First-principles data

When Co2Ga3 in P-3m1 is calculated with r2SCAN, the Co 3d orbital occupancy per atom is 8.0, the occupied Co 3d band center relative to the Fermi level is -1.68 eV, the Ga 4s orbital occupancy per atom is 1.1, the occupied Ga 4s band center relative to the Fermi level is -7.00 eV, the Ga 4p orbital occupancy per atom is 2.2 and the occupied Ga 4p band center relative to the Fermi level is -3.96 eV. We ran r2SCAN on NdYS3 in Pnma (remark: 4f levels left out) and found that its hull distance is 1 meV/atom and its mass density is 4.80 g/cc.